First-principles data

## Pb$_{5}$S$_{2}$Se$_{2}$Te (space group R3m), +2% uniaxial strain along [0001], other dimensions held
r2SCAN+rVV10 results
theoretical direct gap E$_{g}$,dir: 0.737 eV

## B$_{4}$CO$_{4}$ (space group I$\bar{4}$), at 2.5 GPa
LC-ωPBE results
theoretical direct gap E$_{g}$,dir: 12.98 eV

## LiHfPtTl (space group F-43m)
GW (G0W0 from HSE06) results
theoretical direct gap E$_{g}$,dir: 2.267 eV

## Ag$_{2}$SnSeTe$_{2}$ (space group Cmc2$_{1}$)
HSE06 results
theoretical direct gap E$_{g}$,dir: 0.604 eV

## HfZr$_{2}$GeO$_{8}$ (space group Cmm2), on the lattice of HfTi2GeO8
HSE06 results
theoretical direct gap E$_{g}$,dir: 4.557 eV

## Sc$_{2}$CuAgSe$_{4}$ (space group Cm), at 3 GPa
LAK results
theoretical direct gap E$_{g}$,dir: 1.213 eV

## Zn$_{2}$In$_{3}$AlO$_{8}$ (space group R$\bar{3}$m)
r2SCAN+rVV10 results
theoretical direct gap E$_{g}$,dir: 2.310 eV

## K$_{2}$Li$_{2}$TiTe$_{4}$ (space group C222)
r²SCAN results
theoretical direct gap E$_{g}$,dir: 1.322 eV